Simulation summary

| Crystal | Space group | Functional | Volume [Å³/atom] |
|---|---|---|---|
| MgTiPt2As2 | I-42d | DFT-r2SCAN | 18.1 |